BiCsMg (space group #129) / revTPSS / ΔE_f: -0.50 eV atom⁻¹
LiNiGa2 (space group Fm-3m) / SevenNet-l3i5 (machine-learned potential) / ΔE_f: -0.39 eV atom⁻¹
ordered In₀.₇₅Al₀.₂₅P₀.₅As₀.₅ (space group #5) / PET-OMAD-S (machine-learned potential) / ΔE_f: -0.27 eV atom⁻¹
LaNbO₄ (space group #115) / PBEsol / ΔE_f: -2.94 eV atom⁻¹